We ran PBEsol on rhombohedral B<sub>9</sub>C<sub>2</sub>N<sub>9</sub> (space group R3m, No. 160) and found that its B<sub>0</sub> is 390 GPa.

When ZnMn4Fe3N8 (space group P-4m2) is calculated with r²SCAN, the B<sub>0</sub> is 162 GPa.

When trigonal InSn<sub>4</sub>Sb<sub>7</sub> (space group P3m1, No. 156) is calculated with r²SCAN+rVV10, the B<sub>0</sub> is 30 GPa.

When TaFe2Ru9Ga2Al4 (space group P-1) is calculated with r²SCAN, the B<sub>0</sub> is 232 GPa.

We ran r²SCAN on rhombohedral TcMn<sub>3</sub>Si<sub>4</sub> (space group R3, No. 146) and found that its B<sub>0</sub> is 170 GPa.

When AlN (hexagonal, P63mc) is measured, the bulk modulus is 207.9 GPa. When AlN (space group Pbam) is calculated with r²SCAN, the B<sub>0</sub> is 207 GPa.

We ran r²SCAN on monoclinic Lu<sub>5</sub>YN<sub>6</sub> (space group C2/m, No. 12) and found that its B<sub>0</sub> is 183 GPa.

When tetragonal Sc<sub>3</sub>Rh<sub>4</sub>Al (space group P4/nmm, No. 129) is calculated with r²SCAN, the B<sub>0</sub> is 164 GPa.